{"compound": "Cu3HfTa3O11", "space_group": "C2/c, #15", "system": "temperature: 300", "method": "HSE06", "directionally averaged lattice thermal conductivity κ_L of the isotopically pure crystal at 300 K from the HSE06 phonon BTE [W/m·K]": 2.87, "proportion of heat-carrying phonon scattering due to 4-phonon interactions at 300 K (Peierls-Boltzmann equation, HSE06 hybrid functional) [%]": 12.1, "phonon mean-free-path at a normalised accumulated thermal conductivity of 0.5 at 300 K (Peierls–Boltzmann equation, HSE06) [nm]": 14.2}